DFT results

Mn1 Rh1 (space group #221) (+2.4% biaxial strain in (110), no Poisson relaxation) was studied in HSEsol (remark: without LO-TO splitting), where its highest-frequency Γ mode without LO–TO splitting equals 222 cm-1.